[DD-r2SCAN] orthorhombic disilicon dinitride oxide (Cmc2₁, No. 36), chromium-for-silicon substitution, lowest-energy configuration for each charge state (remark: the supercell may bias an open shell's anisotropy; not checked against measurements): lowest principal elastic dipole moment at charge 0 (positive sign: defect expands the lattice) = 2.4 eV, median of the three elastic dipole tensor eigenvalues for the defect with charge 0 (positive when the crystal tends to expand) = 5.0 eV, highest principal component of the elastic dipole tensor, P_max (charge state 0, positive for expansion of the host) = 7.8 eV